DFT (PBEsol) gives In5P3As2 (I-4m2) a lowest zone-center optical phonon frequency (negative if imaginary) of 44.00 cm-1, a direction-averaged lattice contribution to the thermal conductivity at room temperature of 29.41 W/m-K, a lattice thermal conductivity κ⊥ (normal to c) at room temperature of 32.81 W/m-K and an isotopically pure lattice thermal conductivity κ_pure at room temperature, averaged over x, y and z of 29.49 W/m-K.

HSE06 hybrid DFT gives TaB (tantalum monoboride) (Cmcm, No. 63) (under uniaxial strain of +0.75% in the [001] direction) a lowest zone-center optical phonon frequency (negative if imaginary) of 164.4 cm-1.

SevenNet-l3i5 (machine-learned potential) gives Pt₅GaP (P4/mmm, No. 123) a lowest zone-center optical phonon frequency (negative if imaginary) of 52.87 cm-1.

DFT (PBEsol) predicts that Hf₂NbSb (P4/mmm, No. 123) has a lowest zone-center optical phonon frequency (negative if imaginary) of 97.78 cm-1.